{"formula": "NaNpO4H2", "sg": "P212121, no. 19", "xc": "r2SCAN", "valence band effective density of states N_v at 300 K [cm⁻³]": 1.6e+21, "energy offset ΔE to the next same-spin valence band [eV]": 0.00, "absolute energy difference between the majority- and minority-spin VBMs [eV]": 1.47}
{"formula": "MnSbO4", "sg": "Pbcn, no. 60", "xc": "r2SCAN+U", "valence band effective density of states N_v at 300 K [cm⁻³]": 1.9e+20, "energy offset ΔE to the next same-spin valence band [eV]": 0.00, "absolute energy difference between the majority- and minority-spin VBMs [eV]": 1.26}